HSE06 run on rhombohedral Pb4Cd3S3Se4 [R3m] finished: computed energy gap = 1.02 eV
HSE06 run on rhombohedral AlInZn3S6 [R3] finished: enthalpy of formation = -0.92 eV per atom
LDA run on tetragonal V2RbS2O [P4/mmm] (remark: doubtful: it includes the strain energy of another functional's geometry) finished: enthalpy of formation = -1.58 eV per atom
r2SCAN run on orthorhombic Pb2PdLa [Cmcm] finished: DOS near EF (about ±0.2 eV) = 0.417 states/eV per atom
TM run on orthorhombic AlW5Ti6 [Immm], -1.5% uniaxial strain along [100] finished: DOS near EF (about ±0.4 eV) = 1.144 states/eV per atom
MACE-MPA-0+D3(BJ) (machine-learned potential) run on C2H6Zn [P21/c], at 4 GPa (remark: doubtful: it relaxed to a cell whose proportions differ from the given one's by over 8%; without LO-TO splitting) finished: highest-frequency Γ mode without LO–TO splitting = 3047 1/cm
HSE06 run on zincblende zinc(II) selenide [F-43m], +1.2% shear strain between [110] and [001] finished: computed energy gap = 2.31 eV; vs experiment: ZnSe (F-43m): band gap = 2.7 eV (p-type)
r²SCAN-L run on Hf3Ti3Ru4Ir2 [P4/mmm] finished: DOS near EF (about ±0.4 eV) = 0.725 states/eV per atom
r²SCAN+D3(BJ) run on SnV2S5Te [P3m1], +1.5% biaxial strain in the (0001) plane finished: DOS near EF (about ±0.2 eV) = 0.182 states/eV per atom, degree of spin polarisation around EF = 72.83 %, highest spin magnetic moment among all atomic sites = 1.318 μ_B, energy relative to the unstrained structure = 5.438 meV per atom, mean in-plane stress (negative in compression) = 2.685 GPa
BEEF-vdW run on γ′-Ni3Al [Pm-3m] finished: V/N = 11.5 Å^3/atom
TPSS run on orthorhombic HfGe2SiO8 [Pmmn] finished: hole conductivity effective mass (directional harmonic mean) = 1.515 m_e
optB88-vdW run on Hf3W2C2N3 [R3m] finished: DOS near EF (about ±0.2 eV) = 0.417 states/eV per atom
r2SCAN run on rhombohedral Ge2Si3C2 [R3m], at 4.5 GPa finished: DOS near EF (about ±0.4 eV) = 0.136 states/eV per atom
HISS run on monoclinic C16H11BrO [P21/c], at 3 GPa (remark: doubtful) finished: me* = 4.49 m_e
r2SCAN run on orthorhombic Al4Au3SrBaAs [Pmm2] finished: enthalpy of formation = -0.66 eV per atom
r2SCAN run on rhombohedral Al3In4Sb2As5 [R3m], -2.4% biaxial strain in the (10-10) plane, other dimensions held finished: mean nearest-neighbour distance = 2.533 angstrom, shortest center-to-vertex distance in the Al coordination polyhedron = 2.408 angstrom, longest Al–neighbour distance in the first coordination sphere = 2.624 angstrom